DFT results

With r2SCAN+rVV10, we obtain for InY₂Cl₇ (Pnma) (remark: has imaginary modes; without LO-TO splitting) an ω_max(Γ) of 301 cm-1.

Calculations on electron carriers in cubic elpasolite cesium sodium yttrium fluoride with HSE06 with spin–orbit coupling yield a maximum S²σ/τ at 300 K of 2.8 ×10¹⁰ W/(m K² s), a maximum S²σ/τ at 600 K of 7.7 ×10¹⁰ W/(m K² s) and a maximum S²σ/τ at 900 K of 15 ×10¹⁰ W/(m K² s).